Crystal, Space group, Case, Method, Remark, top zone-centre optical mode [1/cm]
CaAuAgIn, F-43m, -, PET-OMAD-S (machine-learned potential), without LO-TO splitting, 206
orthorhombic Pt4AgTiCu4, Pmmm, biaxially strained by -1.5% in the (100) plane, PBEsol, without LO-TO splitting, 273